Simulation summary

| compound | symmetry | case | theory | remark | result |
|---|---|---|---|---|---|
| CrMnSe4 | - | atomically thin sheet | DFT (LDA) | - | density of states within about 0.4 eV of the Fermi energy 0.566 states/eV per atom; spin polarization near the Fermi level 43.42 %; largest single-site spin moment (m_max) 2.802 μ_B |
| PtAl5 | I4/mcm | - | MS1 | - | density of states within about 0.4 eV of the Fermi energy 0.230 states/eV per atom |
| CoPdZnO4 | Imma | Al_{Zn}, site fraction 1/4 | r2SCAN+rVV10 | doubtful: the run may have ended in a false, metastable or unconverged electronic or spin state | density of states within about 0.4 eV of the Fermi energy 0.445 states/eV per atom; spin polarization near the Fermi level -17.49 %; net spin magnetization integrated over the cell 8.08 μ_B |
| Ta6W5Ru | Immm | Ru_{W}[0] (site 3 of 3), simulation box of 24 atoms | DFT-HSE06 | - | density of states within about 0.4 eV of the Fermi energy 0.428 states/eV per atom |
| FePdAl2 | P4/mmm | Zn_{Al}, site fraction 1/16 | AM05 | doubtful: the average over energy may be far from the value at the Fermi level itself, and can even change the other way | density of states within about 0.4 eV of the Fermi energy 0.484 states/eV per atom |
| BaSrZn6In | P3m1 | - | r2SCAN+SOC | - | density of states within about 0.4 eV of the Fermi energy 0.454 states/eV per atom |
| TiV4W | F-43m | Ta substituting for V, 1 in 16 | DFT-PBEsol | - | density of states within about 0.4 eV of the Fermi energy 1.251 states/eV per atom |
| Pt4Cu3Sn | I4/mmm | - | DFT-r2SCAN | - | density of states within about 0.4 eV of the Fermi energy 0.347 states/eV per atom |
| BaAu2GaSi | P4/nmm | Va_{Ba}[0], simulation box of 30 atoms | r2SCAN+D4 | - | density of states within about 0.4 eV of the Fermi energy 0.479 states/eV per atom |
| TiNi7 | P-6m2 | Va_{Ni}[0] (site 2 of 3), simulation box of 24 atoms | r2SCAN+rVV10 | - | density of states within about 0.4 eV of the Fermi energy 1.075 states/eV per atom; spin polarization near the Fermi level -54.95 %; net spin magnetization integrated over the cell 7.002 μ_B; largest single-site spin moment (m_max) 0.725 μ_B |
| Ta4NbMo3 | Pmmm | - | DFT (LDA) | - | density of states within about 0.4 eV of the Fermi energy 0.935 states/eV per atom |
| Pd2ZnIn | P4/mmm | - | DFT-r2SCAN | - | density of states within about 0.4 eV of the Fermi energy 0.366 states/eV per atom |
| Ba2CuO3 | Immm | H_{O} (next to 2 Cu), site fraction 1/15 | DFT-HSE06 | doubtful: the cells may differ in a second way, such as a distortion that only some of them made, so their differences needn't come from the stated change | density of states within about 0.4 eV of the Fermi energy 0.013 states/eV per atom |
| Ti5CuSb2 | C2/c | Zn substituting for Cu, 1 in 4 | DFT-PBEsol | - | density of states within about 0.4 eV of the Fermi energy 1.120 states/eV per atom |
| MnFe5Co6 | C2/m | - | DFT-r2SCAN | - | density of states within about 0.4 eV of the Fermi energy 0.260 states/eV per atom; spin polarization near the Fermi level 4.75 %; largest single-site spin moment (m_max) 3.446 μ_B |
| BaPtSn3 | I4mm | - | HSEsol | - | density of states within about 0.4 eV of the Fermi energy 0.296 states/eV per atom |
| Sc8C5 | C2/m | Zr_{Sc} (site 2 of 3), site fraction 1/16 | MGGAC | - | density of states within about 0.4 eV of the Fermi energy 0.494 states/eV per atom |
| HfZr3C2 | P-3m1 | P_{C} (next to 6 Zr), site fraction 1/12 | DFT-PBEsol | doubtful: the average over energy may be far from the value at the Fermi level itself, and can even change the other way | density of states within about 0.4 eV of the Fermi energy 0.816 states/eV per atom |
| Hf5TaC2 | P3m1 | O_{i}[0], simulation box of 32 atoms | HISS | - | density of states within about 0.4 eV of the Fermi energy 0.437 states/eV per atom |
| MnRu3In4Sn4 | P4 | - | BEEF-vdW | - | density of states within about 0.4 eV of the Fermi energy 0.691 states/eV per atom; spin polarization near the Fermi level -8.19 %; largest single-site spin moment (m_max) 2.843 μ_B |
| SnGe | Cm | As_{Ge} (next to 2 Ge and 2 Sn), site fraction 1/18 | DFT (LDA) | - | density of states within about 0.4 eV of the Fermi energy 0.138 states/eV per atom |
| CaNi3PdGa6 | Amm2 | - | r2SCAN+rVV10 | - | density of states within about 0.4 eV of the Fermi energy 0.369 states/eV per atom |
| YSc3Ge8 | C222 | - | DFT-r2SCAN | - | density of states within about 0.4 eV of the Fermi energy 0.385 states/eV per atom |
| Ti2GaN | P63/mmc | Zn_{Ga}, site fraction 1/8 | DFT-r2SCAN | - | density of states within about 0.4 eV of the Fermi energy 0.412 states/eV per atom |